[r2SCAN meta-GGA] Rb2NbCl6 (Fm-3m), neutral interstitial niobium (Nb_i), 36-atom host supercell: largest shift of a host atom = 0.139 Å
[HSE12] Ag2CdGeSeTe3 (Ama2): calculated band gap = 0.73 eV
[r2SCAN meta-GGA] Y3AuAl3Ge2 (P31m), strontium-for-yttrium substitution (SrY), 1 in every 9 substituted: substitution energy = 0.90 eV
[DFT-LDA] Ti2SnN (P63/mmc), lead-for-tin substitution (PbSn), 1 in every 8 substituted (remark: doubtful: it includes the strain energy of another functional's geometry): substitution energy = 0.46 eV
[MS1] Zr2O, (010)-oriented slab, thickness ≈ 8 Å, Ti substituted for the outermost Zr: work function = 3.38 eV
[r²SCAN50] TiGeO4 (Pmc21), nitrogen-for-oxygen substitution (NO) (next to 2 Ge and 1 Ti), 1 in every 16 substituted: calculated gap between filled and empty levels = 6.585 eV, net spin moment of the cell = 1 μB, largest spin moment on one atom = 0.637 μB
[r2SCAN meta-GGA] Li3PTe2Se2 (Pc): static permittivity = 7.7
[r2SCAN meta-GGA] (110)-oriented Heusler Zr2TiAl surface, film 4.8 angstroms in thickness: mean distance to the nearest neighbour = 2.797 Å, distance between the film's outermost nuclei = 2.779 Å, shortest distance between two atoms = 2.768 Å